crystal; symmetry; case; theory; directionally averaged tensile surface stress [N/m]
cubic Laves phase Al2Lu; Fd-3m; (100) slab, half a plane of Lu termination above 2 Al; DFT-r2SCAN; 1.1
Zr3S (zirconium sulfide); Cmcm; (001) slab, half a plane of ZrS termination above Zr; DFT-r2SCAN; 1.3
NiAs-type iron monoantimonide; -; (10-10) slab, Sb termination above 2 Fe; DFT-r2SCAN; -0.7
Y-Cu compound YCu2; Imma; (011) slab, YCu termination above Cu; DFT-r2SCAN; 0.6
Zr-Ir compound ZrIr; Pm-3m; (110) slab, ZrIr termination above ZrIr; DFT-r2SCAN; 3.7
CaLa2Se4 (calcium lanthanum selenide); I-42d; (100) slab, half a plane of Ca termination above 2 Se; r2SCAN+rVV10; 0.7
Sc5Al; Cmmm; (010) surface, ending in Sc over Sc and ScAl; DFT-r2SCAN; 0.8
Zr4CuSi4; C2/m; (001) surface, ending in ZrSi over ZrSi and Cu; DFT-r2SCAN; 2.0
Hf2ZrN (hafnium zirconium nitride); Cmmm; (100) slab, Hf2ZrN termination above Hf2ZrN; DFT-r2SCAN; 3.1
Sr-Pd-In compound Sr2Pd2In; C2/c; (11-1) slab, In termination above Sr; DFT-r2SCAN; 0.8
L12 MnNi3; Pm-3m; (110) surface, ending in half a plane of Ni over MnNi; DFT-r2SCAN; 1.4
Gd-Pt-In compound GdPt4In; F-43m; (100) slab, half a plane of Gd termination above 2 Pt; DFT-r2SCAN; 2.0
PtAgAsS2; Cmc2_1; (100) slab, PtAgAsS2 termination above PtAgAsS2; DFT-r2SCAN; 0.9
Gd-Co-Ni compound Gd3CoNi; C2/m; (20-1) slab, Gd termination above Gd and Co; DFT-r2SCAN; 1.2
Chevrel-phase Mo3Te4; -; (10-11) slab, Te termination above Te and Mo; DFT-r2SCAN; 0.4
TaCrP (tantalum chromium phosphide); Pnma; (001) slab, Cr termination above P; DFT-r2SCAN; 2.4